DFT results

At the RPBE//rev-vdW-DF2 level, CH3CH2I on Ru(0001) precovered with C(CH2)3 (trimethylenemethane) at 2.9 per nm² (1.02 nm² cell, tmm: trimethylenemethane) (remark: the same calculation in rev-vdW-DF2 missed its lab check on clean surfaces) shows a surface binding energy of the adsorbate, Eb (negative if bound) of 0.13 eV.
According to RPBE//rev-vdW-DF2, H2 on I-precovered Mo(110) (6.2 I/nm²) (periodic surface cell of 1.12 square nanometres) (remark: the same calculation in rev-vdW-DF2 missed its lab check on clean surfaces) has a surface binding energy of the adsorbate, Eb (negative if bound) of 0.12 eV.
According to rev-vdW-DF2, IrCp(CO)2 adsorbed on Ir(111) precovered with 5.6 NH per nm² (periodic surface cell of 1.61 square nanometres) (remark: this method missed its lab check on clean surfaces; the layer rearranges into a lower form than its reference; the layer has a lower arrangement that the search missed; the search may have missed a lower arrangement of the layer) has a surface binding energy of the adsorbate, Eb (negative if bound) of -2.45 eV.